methylated a-SiO2 slab modeling SiOCH, bearing 2.8 Si-CH3 groups and 1.4 OH groups per nm², inhibitor layer of butanoic acid (bound by nPrCOOH + OH* → C4H7O2* + H2O), slab cell with a surface area of 1.45 nm² by ωB97M-V//r2SCAN+rVV10 (remark: r2SCAN+rVV10 missed its lab check on layers' densities and losses; another form might fill its gaps; one patch of a glass that a learned potential made; the slab may have a lower form) → reaction energy per added molecule from 0 to 0.7 per nm² -0.21 eV, reaction energy per added molecule from 0.7 to 1.4 per nm² 0.68 eV
amorphous HfO2 with 6.7 OH/nm², inhibitor layer of trimethoxy(phenyl)silane (bound by SiPh(OMe)3 + H* → SiC8H11O2* + CH4O), slab cell with a surface area of 1.19 nm² by optB88-vdW//r2SCAN+rVV10 (remark: r2SCAN+rVV10 missed its lab check on layers' densities and losses; one patch of a glass that a learned potential made; sensitive to the site) → reaction energy per added molecule from 0 to 0.8 per nm² -1.28 eV, reaction energy per added molecule from 0.8 to 1.7 per nm² -1.17 eV, reaction energy per added molecule from 1.7 to 2.5 per nm² -0.71 eV, reaction energy per added molecule from 2.5 to 3.3 per nm² 0.59 eV